First-principles data

Lu$_{4}$Pd$_{3}$PtBi$_{4}$ [P$\bar{4}$3m]; r2SCAN; B$_{0}$ 93 GPa
CuCd$_{2}$GaSe$_{4}$ [I$\bar{4}$]; PET-MAD-S 1.6 (machine-learned potential); B$_{0}$ 56 GPa
In$_{6}$NP$_{4}$As [P3m1]; PBEsol; B$_{0}$ 69 GPa
Li$_{2}$MgGa [Fm$\bar{3}$m]; PBEsol; B$_{0}$ 35 GPa
V3Re2WP6 [P-31m]; PBEsol; B$_{0}$ 228 GPa
ZrTaPt [P4/nmm]; EAM (force field) (remark: doubtful: it relaxed to a cell whose proportions differ from the given one's by over 8%); B$_{0}$ 153 GPa
Hf4Ga3Si5 [Cm]; PET-OMat-S (machine-learned potential); B$_{0}$ 119 GPa
CsLaTi2O6 [C2/m]; SevenNet-0 (machine-learned potential); B$_{0}$ 87 GPa
CaZnGeS4 [I-4]; PBEsol; B$_{0}$ 39 GPa
VPd$_{2}$Ag [P4/mmm]; LDA; B$_{0}$ 197 GPa
Ba$_{2}$BO$_{3}$Cl [P$\bar{3}$m1]; HISS+SOC; B$_{0}$ 54 GPa
EuLiSF [P4/nmm]; HSE12s; B$_{0}$ 55 GPa